| crystal | space group | theory | result |
|---|---|---|---|
| KAl₅S₈ | C2/m, #12 | r2SCAN meta-GGA | me* (⊥ ab) 0.69 m₀; electron effective mass along b 0.79 m₀; electron effective mass along [100] 1.1 m₀ |
| (ClO₂)NbF₆ | Pmmn, #59 | r2SCAN+rVV10 | energy above the convex hull 0.0 meV per atom; cohesive energy 4.07 eV/atom; calculated density 3.20 g/cc |
| Cs4Ag2SbP | Amm2 | r2SCAN+rVV10 | splitting of the top two valence bands 0.43 eV |
| Zr2Mn2Sn | Cmmm | r2SCAN meta-GGA | net magnetization 0.0 Bohr magnetons per atom |